Within SevenNet-0 (machine-learned potential), KSrHfBiO6 (F-43m) is found to have a mean atomic volume of 14.6 Å^3/atom.
Ge6 Hf4 Ni7 (Im-3m, #229) (-0.8% uniaxial strain along [001]) was studied in r2SCAN, where its mean atomic volume equals 14.1 Å^3/atom.
ordered Rb<sub>3</sub>OCl<sub>0.5</sub>I<sub>0.5</sub> (P4/mmm, #123) was studied in PBE, where its mean atomic volume equals 35.1 Å^3/atom.
Within PBEsol, Nb1 O5 Ta1 (Pmn2<sub>1</sub>, #31) (+0.75% biaxial strain in the (010) plane) is found to have a mean atomic volume of 14.0 Å^3/atom.
Within MACE-MPA-0 (machine-learned potential), Al1 Ga1 Mg1 O4 (R3m, #160) is found to have a mean atomic volume of 10.6 Å^3/atom.
Within PBE, kesterite-type copper magnesium tin sulfide (+1% biaxial strain in the (001) plane) is found to have a mean atomic volume of 21.3 Å^3/atom.
Within GFN1-xTB (tight binding), ordered Mo<sub>0.25</sub>W<sub>0.75</sub>S<sub>2</sub> (R3m, #160) (-0.75% biaxial strain in the (0001) plane) is found to have a mean atomic volume of 16.8 Å^3/atom.
ThGe<sub>2</sub> (thorium digermanide) (I4<sub>1</sub>/amd, #141) (-2.25% biaxial strain in the (001) plane) was studied in PBEsol, where its mean atomic volume equals 21.8 Å^3/atom.